- amorphous InGaZnO₄ (a-InGaZnO₄), Ga atom (bonded to 4 O; 3.59 Å from the defect) at an O vacancy holding one H (charge +1; as H on metal; the missing O was bonded to 3 In and 1 Ga; nearest metals In at 2.2 Å, Ga at 2.3 Å, In at 2.3 Å, In at 2.7 Å and Ga at 3.6 Å): HSE06 on r²SCAN geometries (remark: such values missed their lab check; a learned potential made the glass) ⁷¹Ga C_Q -9.6 MHz